Computed values

hybrid DFT (HSE06) run on ZnGaInO₄ (space group P2/m, no. 10), fluorine at an interstitial site (Fᵢ), Ga and Zn ordered in rows, charge +2, spin 3/2, about Cs symmetry, nucleus: O with 1 Ga at 1.90 Å and 2 Zn at 1.98 to 2.02 Å, 6.61 Å from the atom with the most spin, mean of 2 alike finished: net p spin on the atom (in its PAW sphere) = 0.303 electrons